K hopping along O-Si⁴⁺-O in amorphous SiO2, model D (around 15: Si-O-Si 115° and 139°) | PET-MAD (a learned potential) | formation energy E_f relative to the atom in bulk crystalline Si -7.89 eV | energy change ΔE of the diffusion jump 0.460 eV